PBE gives Ni2AuAg (space group C2/m) (no spin) a DOS near E_F (about ±0.4 eV) of 1.173 states/eV per atom and a ΔE relative to the ferromagnetic (FM) start of 7.49 meV per Ni atom.
PBEsol predicts that Ti5NbC3N3 (space group Cm) (-0.8% uniaxial strain along [100]) has a DOS near E_F (about ±0.4 eV) of 0.327 states/eV per atom, an energy difference ΔE with respect to the unstrained lattice of 0.969 meV atom⁻¹ and a tension-positive uniaxial stress of -3.676 GPa.
PBEsol predicts that KEuPd5Ag5 (space group Cmm2, #35) (remark: doubtful) has a DOS near E_F (about ±0.4 eV) of 0.718 states/eV per atom and a spin polarization ratio near the Fermi energy of 56.03 %.
revPBE gives TaNbVN3 (space group P3m1, #156) (6 GPa) a DOS near E_F (about ±0.4 eV) of 0.293 states/eV per atom.